Calculated properties

crystal  space group  system  functional  remark  result
sapphire (aluminum oxide)  -  Zn_Al–Zn_Al center, charge 0, spin 1, about Ci symmetry, nucleus: Al with 6 O at 1.84 to 2.00 Å, 1.85 Å from the atom with the most spin, mean of 2 alike  PBEsol on HSE06 geometries  HSE06, which gave the structure, may spread the hole too far; the isotropic part lacks core polarization  isotropic ²⁷Al hyperfine coupling a -6.22 MHz; axial ²⁷Al hyperfine coupling b (A∥ = a + 2b) 0.37 MHz
beta-gallium(III) oxide  -  S_O–Hᵢ center, O site, CN = 3 (Ga), d_avg = 1.91 Å, M = 0 μB (q = +3), 1 μB (q = +2)  HISS  a lower electronic state was found; one charge is never the lowest (negative U); the pair isn't bound at some charges; one vibration describes it poorly; the host also self-traps holes; such barriers missed their lab check, and real ones can be far lower  classical capture barrier from the configuration-coordinate curves (hole capture at charge +2) 0.28 eV
gaseous Y(NCO)3  -  name: tris(isocyanato)yttrium  binary-encounter-Bethe (BEB) theory on Hartree-Fock orbitals with an ωB97M-V threshold  not checked against measurements  electron-impact ionization rate coefficient (Maxwellian electrons, kT = 2 eV) 1.8e-16 m³/s; electron-impact ionization rate coefficient (Maxwellian electrons, kT = 3 eV) 1.8e-15 m³/s; electron-impact ionization rate coefficient (Maxwellian electrons, kT = 5 eV) 1.4e-14 m³/s; electron-impact ionization rate coefficient (Maxwellian electrons, kT = 10 eV) 8.4e-14 m³/s
aminated m-HfO₂(001) with 3.8 bridging NH₂/nm² and 3.8 bridging OH/nm²  -  intact adsorbed SiF4, 0.95 nm⁻² coverage  r²SCAN on r²SCAN+rVV10 geometries  the surface is metastable, as it has a lower form  shift of the vacuum level by the adsorbate (relative to the adsorbate-free surface) 1.28 eV
outward transport of nitrogen atoms at the NiAl (100) facet terminated by aluminum  -  1.5 N atoms/nm², from the lowest-energy site at a depth of 2.15–4.3 Å to the lowest-energy site within 2.15 Å below the surface  r²SCAN+rVV10 on rescaled rev-vdW-DF2 geometries  not checked against measurements; run without spin, though it may be magnetic  overall barrier (without zero-point energy) 0.45 eV
N on O's site in amorphous In-Ga oxide (In:Ga = 1:5)  -  -  DD-PBE0  a learned potential made the glass; not checked against measurements, and a related check on crystals missed  standard deviation over sites of the reaction energy of filling the O vacancy (from ½N2, charge 0 when empty and -1 when filled, Fermi level at the conduction band minimum) 0.60 eV
low-cristobalite SiO₂ (101) facet carrying trimethylsilyloxy groups at 2.4/nm² and OH at 2.4/nm²  -  O atom (in a molecule with no bond to the surface; bonded to H and C; donating an H bond to O) of intact adsorbed tBuCOOH, 0.61 nm⁻² coverage  PBEsol ΔSCF on r²SCAN+rVV10 geometries  not checked against measurements; one of several forms of this termination; at best metastable, as a reacted form is lower  core-level O 1s binding-energy shift (relative to O bonded to H and C in gaseous tBuCOOH) -1.42 eV
hexagonal lanthana  P3̄m1, No. 164  Al_La–Oᵢ center, charge +1, spin 1/2, about C1 symmetry, nucleus: La with 8 O at 2.31 to 2.97 Å, 2.97 Å from the atom with the most spin  HSE06  the isotropic part lacks core polarization  isotropic ¹³⁹La hyperfine coupling a -12.1 MHz; axial ¹³⁹La hyperfine coupling b (A∥ = a + 2b) -1.84 MHz
cubic gallium(III) phosphide  F4̄3m, No. 216  knocked-on gallium atom, E_recoil = 35.7 eV, single run, T = 0 K, N = 144 atoms, CN = 4 (P), PKA direction [1 1 0.17], 28° off the PKA→P bond vector, impact parameter b = 0.5 Å to Ga 3.8 Å ahead  r²SCAN molecular dynamics  -  kinetic energy of the struck atom (at 57.6 fs) 3.07 eV; kinetic energy of the struck atom (at 86.4 fs) 1.93 eV; kinetic energy of the struck atom (at 130.55 fs) 0.62 eV; kinetic energy of the struck atom (at 194.48 fs) 0.26 eV; kinetic energy of the struck atom (at 291.74 fs) 0.46 eV; kinetic energy of the struck atom (at 434.2 fs) 1.15 eV
H-decorated V_O near the interface between the (100) face of orthorhombic Hf₀.₅Zr₀.₅O₂ and amorphous SiO₂  -  located 5.9 Å inside the orthorhombic Hf₀.₅Zr₀.₅O₂ layer from interface 1  HSE06  one site in one model  net spin moment (charge state 0) 1 μB; length of the H atom's shortest bond, to Hf (charge state 0) 2.055 Å; intrinsic atomic orbital (IAO) charge of the H atom (charge state 0) -0.32 e; largest Hirshfeld spin of one atom, on Zr (charge state 0) 0.34 μB
reaction of SiH₃N(CH₃)₂ with PH₃ to form CH₃N(CH₃)SiH₂PH₂ and H₂ in the gas phase  -  -  ωB97X-D3(BJ)  -  Si-P distance (new bond in the first product) 2.25 Å; Si-P Mayer bond order (new bond in the first product) 1.05; Hirshfeld charge on the Si in the first product 0.30 e; H-H distance (new bond in the second product) 0.76 Å; H-H Mayer bond order (new bond in the second product) 1.00
Ta atom dissolved interstitially in amorphous Ta₅₀Si₂₀N₃₀  -  geometry-optimized from the largest cavities, site average  r2SCAN  this method missed its lab check; a learned potential made the glass; other atoms move most in some hops; some hops don't start from their lowest state; an estimate, as the glass settled further at some sites; single hops understate the barrier to diffusion  solution energy at the easiest hop's saddle (against bulk Ta) 2.00 eV
freestanding (010)-oriented Hf₀.₅Zr₀.₅O₂ thin film 6 cation layers thick, cut from the ferroelectric orthorhombic Pca2_1 phase  -  polar axis c, Hf and Zr in alternate planes, 2×1 cell, bare, doped with 1 La for Hf and 1 interstitial H per 53 Å² cell, dopants in the middle layers  one-shot HSE06 on r²SCAN+rVV10 orbitals and geometries  not checked against measurements; the doped film is only metastable; includes a lasting rearrangement of the host; the k-mesh can miss a band edge  ionisation energy (face with the higher vacuum level) 8.94 eV; ionisation energy (face with the lower vacuum level) 8.51 eV; electron affinity (face with the higher vacuum level) 3.93 eV; electron affinity (face with the lower vacuum level) 3.50 eV; theoretical band gap (counting any surface states) 5.01 eV
the gas-phase reaction NbCl5(PH3) → NbCl5 + PH3  -  -  ωB97M-V//PBE0-D3(BJ)  not checked against measurements  Gibbs energy of reaction at 298 K and 1 bar 13 kJ/mol; Gibbs energy of reaction at 500 K and 1 bar -17 kJ/mol; Gibbs energy of reaction at 700 K and 1 bar -45 kJ/mol
Ca₅Ti₄O₁₃ in the Ruddlesden-Popper structure  -  space group Cmc2_1, stress-free, a ≤ b (ideal Ruddlesden-Popper axes), single-domain crystal at 0 K under fixed strain  LDA  the same calculation in r2SCAN+rVV10 missed its lab check; functionals disagree over twofold along one direction; the cell is polar, so this may be a frozen ferroelectric's response  static permittivity along a 130; static permittivity along b 130; static permittivity along c 38.1
amorphous indium gallium oxide with an atomic In:Ga ratio of 1:2  -  O atom (bonded to 1 In and 2 Ga; 2.88 Å from the defect) at interstitial H (charge +1; as a hydroxyl; nearest metals Ga at 2.3 Å, Ga at 2.7 Å, In at 2.7 Å, Ga at 2.8 Å and Ga at 2.9 Å)  r2SCAN  not checked against measurements; a learned potential made the glass; includes a lasting rearrangement of the glass; without the cell's charged background, about 0.2 eV higher per unit of positive charge; with the core hole its sign may differ  initial-state O 1s binding-energy shift (relative to its element's mean in the defect-free film) 0.30 eV; initial-state O 1s binding-energy shift (relative to the same atom without the defect) 0.10 eV